Calculated properties

transition-state theory on ωB97M-V//r²SCAN+rVV10 predicts that the reaction O-H* + MoO2Cl2 → O-MoO2Cl* + HCl at a full inhibitor layer of butyltrihydroxysilane (bound by Si(nBu)(OH)3 + OH* → SiC4H11O3* + H2O; 3.6 per nm²) on a-Al2O3 slab with 7.2 surface OH per nm² (A = 1.11 nm², P = 10 Pa) (remark: not checked against measurements; from a constrained structure, not a true saddle; one patch of a glass that a learned potential made; the slab has a lower form; with estimated vibrations) has a log10(k/s⁻¹) from the adsorbed state at 400 °C of 3.8. LAK on r²SCAN geometries gives an O atom (bonded to 2 In and 1 Ga; 3.56 Å from the defect) at interstitial H (charge +1; as a hydroxyl; nearest metals Ga at 2.4 Å, Zn at 2.6 Å, Ga at 2.6 Å, In at 2.7 Å and In at 2.7 Å) in InGaZnO4 (amorphous, quench rate = 270 K/ps) (remark: such values missed their lab check; a learned potential made the glass) an oxygen-17 quadrupolar coupling C_Q of 4.48 MHz. HSE06 on r²SCAN geometries predicts that an O atom (neighbours Ga at 1.91 Å (which has 4 O), In at 2.05 Å (4 O), In at 2.19 Å (5 O); 3.4 Å from the defect) at an O vacancy holding one H (charge 0; as H on metal; the missing O was bonded to 3 In and 1 Ga; nearest metals In at 1.6 Å, Ga at 2.2 Å, In at 2.3 Å, In at 3.3 Å and Ga at 3.6 Å) in amorphous In-Ga oxide (In:Ga = 1:1) (remark: a learned potential made the glass; this form is never the stable one in HSE06) has a s contribution to the local spin moment in the PAW sphere of 0.005 electrons and a p-orbital spin population in the atom's PAW sphere of 0.056 electrons. r²SCAN predicts that interstitial H in zinc-blende AlAs in F-43m (charge -1, C2v symmetry, local vibrational mode: the 4th highest of 4, mostly of atoms other than the defect's H, in a phonon gap) (remark: the cell may be too small) has a proportion of the vibrational mode's kinetic energy carried by an Al neighbour 1.85 Å away from the H of the defect (greater share of 2 such neighbours) of 0.44, a kinetic energy distribution (KED) fraction for the more weakly contributing of 2 Al atoms located 1.85 Å from the defect H of 0.30 and a mode KE fraction on one nearby As of 0.06. HSE06 on r²SCAN geometries gives a Ga atom (with a share of the trapped electrons; neighbours O at 1.94, 1.97, 2.01 and 2.02 Å; nearest metal In at 2.77 Å; 4.69 Å from the defect) at interstitial H (charge -1; as a hydroxyl; nearest metals In at 2.6 Å, In at 2.6 Å, Zn at 2.7 Å, In at 2.8 Å and In at 2.8 Å) in amorphous In-Ga-Zn oxide (In:Ga:Zn = 4:1:1) (remark: such values missed their lab check; a learned potential made the glass; metals trap two of the electrons, and in HSE06 such forms are almost never as stable as charge +1) a ⁷¹Ga QCC (C_Q) of 17.4 MHz and an asymmetry parameter of the nuclear quadrupole interaction of 0.29. PBEsol ΔSCF on r²SCAN geometries predicts that N on S's site next to N on S's site in 2H-WS2 in P63/mmc (2H polytype, at the measured lattice, charge 0, atom: S with 3 W at 2.42 to 2.45 Å and 1 N at 2.71 Å, 2.7 Å from the defect) (remark: such values missed their lab check, which had only other elements) has a S 2p core-level shift relative to the perfect crystal of -0.31 eV. r²SCAN+rVV10 gives Mo_5 supported on α-cristobalite SiO2(101) with Si-CH3 groups at a coverage of 4.9 nm⁻² (most stable three-dimensional or standing geometry) a shortest Mo-Mo bond length in the cluster of 2.21 Å, a closest contact with a surface H atom of 1.98 Å, a net Bader charge of the cluster of 0.32 e, a Hirshfeld net spin population N↑ − N↓ of the cluster of 0.0 Bohr magnetons and an energy to detach the cluster from the support with its shape held frozen (positive if bound) of 1.77 eV. PBE0-D3(BJ) gives gaseous InCl2Br a dipole moment of 0.53 D, an E_HOMO of -8.96 eV, a computed E_gap (HOMO-LUMO) of 6.02 eV, a ZPVE of 7.6 kJ mol⁻¹, a S°(298 K) of 355 J/(mol K) and a harmonic ν̃ of the most intense IR band of 392 cm^-1. CCSD(T)//ωB97X-D3(BJ) predicts that the EI fragmentation InCl2(NH2) + e⁻ → [NH2]⁺ + InCl2 + 2e⁻ (gas phase) (remark: not checked against measurements) has a thermochemical onset at 0 K of 14.10 eV. RPBE//rev-vdW-DF2 predicts that the reaction SiH3Cl* → SiH3* + Cl* on Si-terminated C54-TiSi2(111) (remark: a pose with a barely broken bond is lower; the reactant is unbound in this method, so this means little) has an activation energy from the adsorbed reactant of 0.48 eV. transition-state theory on r²SCAN-D4//PBE0-D3(BJ) gives the gas-phase reaction ZnHI → Zn + HI (remark: not checked against measurements) a log10(k∞/s⁻¹) at 200 °C of -12.6, a log10(k∞/s⁻¹) at 300 °C of -7.9 and a log10(k∞/s⁻¹) at 400 °C of -4.6. r²SCAN+rVV10 predicts that a single Al atom adsorbed on bare Si(100) in the p(2×2) asymmetric-dimer reconstruction (remark: this method missed its lab check on barriers; may depend on the cell and k-mesh) has a surface migration energy by the hopping mechanism, easiest direction of 0.299 eV. optB88-vdW//rev-vdW-DF2 gives the reaction O2* → 2 O* on Ru(0001) precovered with 1.3 dmbd per nm² (1.59 nm² cell, dmbd: 2,3-dimethylbutadiene) (remark: the same calculation in rev-vdW-DF2 missed its lab check on clean surfaces' barriers; any barrier to entering the layer is left out) a TS energy vs. gas-phase reactant of -2.36 eV. transition-state theory on r²SCAN+rVV10 predicts that ethanol adsorbed on bare Co(0001) slab (0.84 nm² of surface per supercell) has a molecular desorption activation energy from the local Arrhenius slope at 250 °C of 0.68 eV, a log10 of the prefactor of molecular desorption in s⁻¹ at 250 °C of 16.1, a common logarithm of k_des in s⁻¹ for the molecularly adsorbed species leaving intact at 150 °C of 8.0, a common logarithm of k_des in s⁻¹ for the molecularly adsorbed species leaving intact at 250 °C of 9.5, a common logarithm of k_des in s⁻¹ for the molecularly adsorbed species leaving intact at 350 °C of 10.6 and a common logarithm of k_des in s⁻¹ for the molecularly adsorbed species leaving intact at 450 °C of 11.3. r²SCAN predicts that Cl at the Mo/β-Si3N4 coincidence phase boundary, (110) plane of Mo against (0001) plane of β-Si3N4 (area per solute 1.05 nm², supercell with 15:2 surface cells, rotation angle 19.5°, in-plane strains in Si3N4 of 3.6% and 1.5%) (remark: this method missed its lab check; an idealized interface, with no sites tried inside the Si3N4; the fracture surfaces are metastable; includes a transfer of charge that parted faces wouldn't have) has a Rice-Wang ΔW_sep per solute, solute retained on the cleaved Si3N4 surface (< 0 embrittling) of -2.68 eV and a solute-induced change in the work of separation per unit area, with the solute left on the Si3N4 fracture surface of -0.41 J/m2. HSE06 on r²SCAN geometries predicts that a Ga atom (bonded to 5 O; 3.72 Å from the defect) at interstitial H (charge -1; as a hydroxyl; nearest metals Ga at 2.4 Å, In at 2.5 Å, Ga at 3.0 Å, In at 3.3 Å and Ga at 3.3 Å) in amorphous In-Ga-Zn-O (In:Ga:Zn = 1:2:1) (remark: such values missed their lab check; a learned potential made the glass; metals trap two of the electrons, and in HSE06 such forms are almost never as stable as charge +1; includes a lasting rearrangement of the glass) has a ⁷¹Ga QCC (C_Q) of -22.6 MHz.